Calculated properties

- InSnBi [Pnma]: OFR2 average DOS within approximately ±0.4 eV of the Fermi level 0.542 states/eV per atom
- Ga3B5N6Sb2 [Pm]: LDA average DOS within approximately ±0.4 eV of the Fermi level 0.123 states/eV per atom
- AlAu₅Mn [P4/mmm]: HSE12 average DOS within approximately ±0.4 eV of the Fermi level 0.240 states/eV per atom, maximum local spin moment 4.698 μ_B
- GaAl₂Cr₆B₆ [C2/m]: LDA average DOS within approximately ±0.4 eV of the Fermi level 0.603 states/eV per atom
- Au₅Os₂Si [Pbam], at the lattice parameters of Fe₂Au₅Si: HISS average DOS within approximately ±0.4 eV of the Fermi level 0.405 states/eV per atom
- Ru₃Ir₃W₂ [P3̄m1], at the lattice parameters of Nb₂Ir₃Ru₃: HSE12s+SOC average DOS within approximately ±0.4 eV of the Fermi level 0.340 states/eV per atom
- CoHf₄P [P4/mcc], -0.75% axial strain in the [001] direction: r2SCAN average DOS within approximately ±0.4 eV of the Fermi level 0.842 states/eV per atom, longitudinal stress in uniaxial tension (+) or compression (−) -1.472 GPa
- Fe₆TiGe₄Si₂ [P6/mmm]: r2SCAN (remark: doubtful: this method may have relaxed the cell to another structure than the given one) average DOS within approximately ±0.4 eV of the Fermi level 0.541 states/eV per atom, maximum local spin moment 2.333 μ_B
- pyrite-type IrO₂, pressure: 20 GPa: MS-PBEl average DOS within approximately ±0.4 eV of the Fermi level 0.592 states/eV per atom
- TaNb5C3Te6 [Cm]: rVV10 average DOS within approximately ±0.4 eV of the Fermi level 0.378 states/eV per atom, GH 25.63 GPa, Hill-averaged Young's modulus 66.93 GPa, isotropic Poisson ratio (VRH) 0.305
- TiTa₂Si₂C₅ [P3m1], ordered P3m1 structure with 40% unlike-atom pairs: HSE06 average DOS within approximately ±0.4 eV of the Fermi level 0.161 states/eV per atom
- Zn₂Au₂Pb₃P₄ [P3̄m1]: BLYP average DOS within approximately ±0.4 eV of the Fermi level 0.198 states/eV per atom
- WTaSi₄ [P4/nmm]: WC average DOS within approximately ±0.4 eV of the Fermi level 0.213 states/eV per atom
- RhSn2 [Cmce], +1% uniaxial strain along [100]: LDA (remark: doubtful: the average over energy may be far from the value at the Fermi level itself, and can even change the other way) average DOS within approximately ±0.4 eV of the Fermi level 0.385 states/eV per atom
- NiPtCo₅Fe₇ [P4mm], pressure: 10 GPa: r2SCAN average DOS within approximately ±0.4 eV of the Fermi level 0.649 states/eV per atom, spin polarisation near the Fermi level -61.93 %, maximum local spin moment 3.073 μ_B
- Ga₃Pu [Pm3̄m]: HSE03 average DOS within approximately ±0.4 eV of the Fermi level 0.612 states/eV per atom
- In₄AgNi₇ [Imm2], pressure: 5 GPa: r2SCAN average DOS within approximately ±0.4 eV of the Fermi level 0.638 states/eV per atom
- SnHf₄Se₈Te₂ [P3m1]: LDA average DOS within approximately ±0.4 eV of the Fermi level 0.155 states/eV per atom
- InGa6N4As3 [R3m]: rev-vdW-DF2 average DOS within approximately ±0.4 eV of the Fermi level 0.111 states/eV per atom
- Ni₇PtCoFe₃ [Pmmm]: r2SCAN+rVV10 average DOS within approximately ±0.4 eV of the Fermi level 0.541 states/eV per atom, spin polarisation near the Fermi level -47.70 %, maximum local spin moment 3.211 μ_B
- Ti7P3 [P63mc], on the lattice of Sc7P3: HSE06 average DOS within approximately ±0.4 eV of the Fermi level 0.866 states/eV per atom
- Cu₂La₂O₅ [Pbam], +2.4% biaxial strain parallel to (001), zero out-of-plane strain: LDA average DOS within approximately ±0.4 eV of the Fermi level 0.250 states/eV per atom
- RuTiBa₄O₈ [Cmmm], at the lattice parameters of Sr₄TiRuO₈: PBEsol average DOS within approximately ±0.4 eV of the Fermi level 0.268 states/eV per atom, spin polarisation near the Fermi level -82.86 %, maximum local spin moment 1.279 μ_B
- SnIn₇Pt₄Rh₂ [Pm]: HSE06 average DOS within approximately ±0.4 eV of the Fermi level 0.393 states/eV per atom